Within r2SCAN ΔSCF on r2SCAN+rVV10 geometries, a surface Ta atom (bonded to 10 Ta, and to Ti of the adsorbate; level with the adsorbate-free surface's top heavy atom) beside the adsorbed product of the step Ti(NMe2)4 → Ti(NMe2)3* + NMe2* on bare (110)-oriented tantalum surface (coverage 0.81 per nm²) (remark: its lab check passed, but had no case like this; the product may have lower forms) is found to have an E_B(Ta 4f7/2) (E_F = 0, calibrated to one experimental line) of 21.76 eV, a XPS chemical shift of Ta 4f7/2 from the substrate component of 0.19 eV, an initial-state contribution to the Ta 4f7/2 core-level shift relative to the substrate peak of 0.22 eV and a Ta 4f7/2 core-level shift from the substrate line (final-state part only) of -0.03 eV.